inverse perovskite Ba3PbO, (001) in-plane biaxial strain of -1.6%; B3LYP; calculated band gap 0.55 eV
Co4NiSi10 [Immm], at 4 GPa; PBEsol; density of states within about 0.4 eV of the Fermi level 0.283 states/eV per atom
HfZr2NbSi4 [#47]; PET-OMAD-S (machine-learned potential) (remark: without LO-TO splitting); highest zone-center phonon 356 cm⁻¹
Ge2SiN4 [#74], (001) in-plane biaxial strain of -3%; HSE06@PBE; calculated smallest direct gap 3.592 eV